First-principles data

PBE gives rock salt LaBi a Fermi velocity averaged over the Fermi surface of 5.349 10⁵ m/s.